We ran ωB97X-D3(BJ) on the gas-phase ligand exchange Cu(iPr-amd) + SiH2Cl2 → CuCl + SiH2ClN(C(CH3)(NCH(CH3)2))(CH(CH3)2) (iPr-amd: N,N'-diisopropylacetamidinate) and found that its entropy of reaction at 298 K and 1 bar is -17.1 J/(mol K).

When the gas-phase reaction MoO2Br2 + SiCl(OSiH3)3 → MoO2BrCl + SiBr(OSiH3)3 (second reactant: a molecular model of a chloride; surface modeled: silica) is calculated with ωB97X-D3(BJ), the entropy of reaction at 298 K and 1 bar is 2.4 J/(mol K).

We ran ωB97X-D3(BJ) on the exchange reaction WO(CH₃)F₃(g) + Al(CH₃)₃(g) → WO(CH₃)₂F₂(g) + Al(CH₃)₂F(g) and found that its entropy of reaction at 298 K and 1 bar is 1.7 J/(mol K) and its zero-point energy difference (products minus reactants) is 1.7 kJ/mol.

When the gas-phase oxidative addition Rh(EtCp) + CH4 → RhH(EtCp)(CH3) is calculated with ωB97X-D3(BJ), the entropy of reaction at 298 K and 1 bar is -157.3 J/(mol K) and the zero-point energy difference (products minus reactants) is 1.8 kJ/mol.

We ran ωB97X-D3(BJ) on the gas-phase protolysis Rh(NH2)2F4 + NH3 → Rh(NH2)3F3 + HF (remark: spin-contaminated) and found that its entropy of reaction at 298 K and 1 bar is -0.1 J/(mol K) and its zero-point energy difference (products minus reactants) is -2.6 kJ/mol.

When the gas-phase reaction Ir(C5Me5)(C2H4)2 + NH3 → Ir(NH2)(C2H4)2 + C5Me5H is calculated with PBE0-D3(BJ) (remark: not checked against measurements), the reaction entropy at 298 K and 1 bar is 52 J/(mol K).

When gas-phase abstraction from SiCl(CH₃)₃ by SiCl₃ to form Si(CH₃)₃ and SiCl₄ is calculated with ωB97X-D3(BJ), the entropy of reaction at 298 K and 1 bar is -13.7 J/(mol K) and the zero-point energy difference (products minus reactants) is -1.3 kJ/mol.

We ran ωB97X-D3(BJ) on the homogeneous gas-phase protolytic reaction between Al(CH₃)₃ and HBr producing Al(CH₃)₂Br and CH₄ and found that its entropy of reaction at 298 K and 1 bar is -5.6 J/(mol K) and its zero-point energy difference (products minus reactants) is 13.0 kJ/mol.